When a Zn atom (with a share of the trapped electrons; neighbours O at 1.99, 2.02 and 2.15 Å; nearest metal Ga at 2.44 Å; 2.67 Å from the defect) at an O vacancy holding one H (charge -1; as H on metal; the missing O was bonded to 2 In and 1 Zn; nearest metals In at 2.0 Å, In at 2.1 Å, Zn at 2.7 Å, Zn at 3.5 Å and In at 3.6 Å) in a-InGaZnO₄ (low density, 5.53 g/cc) is calculated with LAK ΔSCF on r2SCAN geometries (remark: not checked against measurements; a learned potential made the glass; it may ionize in a larger cell; metals trap two of the electrons, and in HSE06 such forms are almost never as stable as charge +1; without the cell's charged background, about 0.2 eV higher per unit of positive charge), the core-level Zn 2p binding-energy shift (relative to its element's mean in the defect-free film) is -0.05 eV.